Computed values

Within RPBE, diffusion of the interstitial C along the coincidence interface of tetragonal MoSi2(110) with Ti-terminated TiN(111) (surface cell ratio 4:9, misorientation 0.1°, ε1 = 0.9% and ε2 = 0.6% in TiN) (remark: the same calculation in r2SCAN missed its lab check; an idealized interface) is found to have a point-defect segregation energy from bulk MoSi2 (negative if exothermic) of -3.31 eV. HF-mediated Zn–Se bond scission in the ZnSe model cluster Zn(OH)(H2O)2-SeH in water (3 additional explicit H₂O, etchant at 1 mol L⁻¹, path starting with binding of the new group at the metal center) was studied in LC-ωPBE-D3(BJ)/SMD//B3LYP-D4 (remark: this method missed its lab check; includes the metal's uptake of water; the metal may hold too few waters), where its Gibbs free energy of the reactant complex relative to the separated reactants at 25 °C equals -33.9 kJ/mol, its ΔG of TS1 for Zn-F bond formation at 25 °C with respect to the separate reactants equals -5.0 kJ/mol, its ΔG of the intermediate vs. separated reactants (bond intact, new ligand other than H2O on the metal, 25 °C) equals -37.2 kJ/mol, its ΔG of TS2 vs. separated reactants (Zn–Se cleavage, 25 °C) equals 23.4 kJ/mol and its ΔG of the product complex vs. separated reactants (25 °C) equals 8.8 kJ/mol. The band of the skeletal bend at CH bonded to two C and O (mixed with the skeletal bend at Hf bonded to five O; the lower in wavenumber of 2 such; one mode per cell) at the reacting site after the step O-H* + Hf(OiPr)4 → O-Hf(OiPr)3* + iPrOH on Q³ α-cristobalite SiO2(101) surface (4.9 SiOH nm⁻²) (1.6 nm² surface cell) was studied in r2SCAN+rVV10 (remark: not checked against measurements; the product may have lower forms), where its infrared band strength per cell for out-of-plane polarisation equals 6.5 km/mol. wz-GaN:Zn,Si with 16.7% Zn and 16.7% Si as percentages of all cation sites ((0001) film, -2% biaxial strain, Ga32Zn8Si8N48 SQS cell, homogeneous polarization switching via the h-BN-like structure) was studied in r2SCAN+rVV10, where its cell volume per cation at the saddle point equals 22.08 Å^3, its (c/a)_TS equals 1.736 and its calculated VBM–CBM gap (at the transition state) equals 1.82 eV. the step in which adsorbed HfBr2 and adsorbed H react to give adsorbed HfBr and adsorbed HBr on Hf/N-terminated HfN(100) was studied in harmonic transition-state theory on rev-vdW-DF2 (remark: this method missed its lab check on barriers; a lower path, on which other bonds change too, may exist; freeing the products takes more than this barrier; a reactant or product has no intact minimum), where its log10 of the forward rate constant in s⁻¹ at 200 °C, per site at unit coverages equals -22.7, its log10 of the forward rate constant in s⁻¹ at 300 °C, per site at unit coverages equals -16.4 and its log10 of the forward rate constant in s⁻¹ at 400 °C, per site at unit coverages equals -12.0. A Ga atom (with a share of the trapped electrons; neighbours O at 1.85, 1.90 and 1.90 Å; nearest metal Ga at 2.43 Å; 1.11 Å from the defect) at an O vacancy (charge 0; the missing O was bonded to 1 In and 2 Ga; nearest metals Ga at 1.1 Å, Ga at 1.7 Å, In at 2.6 Å, In at 3.0 Å and Zn at 3.3 Å) in a-InGaZnO (In:Ga:Zn = 2:1:1) was studied in LAK on r2SCAN geometries (remark: such values missed their lab check; a learned potential made the glass), where its ⁷¹Ga quadrupole coupling constant (C_Q) equals 27.1 MHz and its electric field gradient asymmetry parameter equals 0.68. Within HSE06 on r2SCAN geometries, a Ga atom (bonded to 4 O; to 5 O without the defect; 2.27 Å from the defect) at an O vacancy (charge +2; the missing O was bonded to 4 Ga; nearest metals Ga at 2.1 Å, Ga at 2.3 Å, Ga at 2.4 Å, Ga at 2.7 Å and Ga at 3.1 Å) in a-In-Ga-O (cation ratio In:Ga = 1:5) (remark: such values missed their lab check; a learned potential made the glass; includes a lasting rearrangement of the glass) is found to have a ⁷¹Ga quadrupole coupling constant (C_Q) of -17.3 MHz. A Zn atom (bonded to 4 O; 3.52 Å from the defect) at an O vacancy holding one H (charge -1; as H on metal; the missing O was bonded to 1 In, 1 Ga and 2 Zn; nearest metals In at 2.0 Å, Zn at 2.0 Å, Zn at 2.1 Å, Ga at 2.2 Å and Zn at 3.4 Å) in a-InGaZnO (In:Ga:Zn = 1:1:2) was studied in HSE06 on r2SCAN geometries (remark: such values missed their lab check; a learned potential made the glass; metals trap two of the electrons, and in HSE06 such forms are almost never as stable as charge +1), where its ⁶⁷Zn quadrupole coupling constant (C_Q) equals 16.3 MHz. Cl on O's site next to Si on Zr's site in monoclinic ZrO2 (P21/c) (charge 0, spin 1/2, on the O site with 3 Zr at a mean 2.09 Å, about C1 symmetry, nucleus: O with 4 Zr at 2.12 to 2.31 Å, 2.12 Å from the atom with the most spin) was studied in PBEsol on HSE06 geometries (remark: this charge is never the stable one), where its isotropic hyperfine parameter a for ¹⁷O equals 2.03 MHz, its anisotropic part b of the ¹⁷O hyperfine interaction (A∥ = a_iso + 2b) equals -5.42 MHz, its ¹⁷O quadrupolar coupling constant CQ equals 0.29 MHz and its atomic spin population (Voronoi partitioning) equals 0.064 electrons. the reaction Ru(acac)3* → Ru(acac)2* + acac* on Al/Ru-terminated RuAl(110) (acac: acetylacetonate) was studied in rev-vdW-DF2 (remark: this method puts whole depositions too far uphill), where its reaction energy at infinite separation of the adsorbed species equals -1.10 eV. InSb (F-43m) with Ca on 3.12% of the In sites (4.5×10²⁰ cm⁻³) (periodic array of neutral dopants, at the undoped r2SCAN+rVV10 lattice, no spin-orbit coupling) was studied in LAK on r2SCAN geometries (remark: not checked against measurements), where its number of free holes per dopant atom equals 1. Within LC-ωPBE-D3(BJ)/SMD//B3LYP-D4, the aqueous cleavage of the Si-H bond of SiF3-H by OH⁻ with N(CH3)4⁺ (3 further explicit waters, etchant at 1 mol/L, its parts already together, associative path) (remark: this method missed its lab check) is found to have a free-energy difference at 25 °C (first intermediate, an adduct, minus separated reactants) of -81.3 kJ/mol, a G(INT2, adduct) − G(separated reactants) at 25 °C of -48.1 kJ/mol, a Gibbs energy of the third transition state relative to the separated reactants (Si-H breaks and 3 H transfers, 25 °C) of 17.5 kJ/mol and a ΔG of the product complex vs. separated reactants (25 °C) of -160.2 kJ/mol. gaseous AlI (name: aluminium monoiodide) was studied in binary-encounter-Bethe (BEB) theory on G0W0 levels//ωB97X-D3(BJ) (remark: not checked against measurements), where its σ_ion (total, electron impact, 70 eV) equals 9.34 Å², its σ_ion (total, electron impact, 100 eV) equals 8.29 Å², its σ_ion (total, electron impact, 200 eV) equals 5.79 Å², its σ_ion (total, electron impact, 500 eV) equals 3.08 Å² and its σ_ion (total, electron impact, 1000 eV) equals 1.79 Å². Within optB88-vdW on rev-vdW-DF2 geometries, an ordered monolayer of the thiol C10H5F17S (R-SH → RS* + ½ H2, R = 1H,1H,2H,2H-perfluorodecyl) on pristine Ir(111) (grafting density 2.62 molecules/nm², 1 per simulation cell) (remark: not checked against measurements; noisy by about 0.05 eV) is found to have a work function of the surface without the monolayer of 5.78 eV. Within DFT-HSE06, C_i near the interface of nitrided SiO2 with polar-face 4H-SiC (1.8 Å into the amorphous SiO2 from interface 1, the Si face, (0001), of 4H-SiC against nitrided SiO2, bonded to 1 C + 1 H at charge +2, bonded to 1 C + 2 Si at charge -2) (remark: one site in one model; a metastable level; the defect moves or rebonds away from this site; this method missed its lab check; includes rebonding) is found to have a Franck–Condon level for +1 → 0 above the valence band top of 4H-SiC of 2.45 eV, a structural relaxation energy after vertical charging, q = +1 to q = 0 of 1.94 eV and a configuration coordinate displacement ΔQ for the +1/0 transition of 13.8 amu^½ Å. Al on Hf's site next to Ta on Hf's site in HfO2 (Pca21) (charge -1, spin 1/2, about C1 symmetry, nucleus: O with 1 Al at 2.04 Å, 2 Hf at 2.15 to 2.28 Å and 1 Ta at 2.26 Å, 2.26 Å from the atom with the most spin) was studied in r2SCAN on HSE06 geometries (remark: the electron may be partly the host's own; in a test radical the isotropic part was over 25% off the all-electron value), where its isotropic hyperfine parameter a for ¹⁷O equals -4.33 MHz and its anisotropic part b of the ¹⁷O hyperfine interaction (A∥ = a_iso + 2b) equals -3.94 MHz.